Simulation summary

compound  space group  system  theory  interatomic distance d_Si–O from the defect Si, averaged over 3 adjacent O atoms [Å]  bond length r(N–Si) in the defect centre [Å]
wurtzite OZn  #186  Zn-site Si neighboring O-site N ($\mathrm{Si_{Zn}}$–$\mathrm{N_{O}}$), charge state +1, Cs symmetry  PBEsol at r²SCAN's lattice  1.700  1.702